4H-SiC (P63mc), Be on Si's site next to P on C's site, in its lowest form at each charge | DD-r2SCAN (remark: not checked against measurements) | relaxation volume ΔV_rel of the -1 charge state, Fermi energy at the valence band edge: 9.4 Å³ | relaxation volume for q = -1, E_F at the CBM: 8.9 Å³ | ∂E^f/∂ε_biax, (001) plane, tensile ε > 0, q = -1, E_F = VBM: -214 meV/% | lowest slope of formation energy vs. tensile strain among defect orientations, uniaxial stress along [100], charge -1, Fermi level at the valence band maximum: -92 meV/% | upper limit over orientations of the formation energy vs. tensile strain slope, uniaxial stress along [100], charge -1, Fermi energy at the valence band edge: -82 meV/%
alpha-Al2O3 (R-3c), Ge on Al's site next to La on Al's site, in its lowest form at each charge | HSE06 hybrid DFT (remark: not checked against measurements) | relaxation volume ΔV_rel of the +2 charge state, Fermi energy at the valence band edge: 20.3 Å³ | relaxation volume for q = +2, E_F at the CBM: 36.7 Å³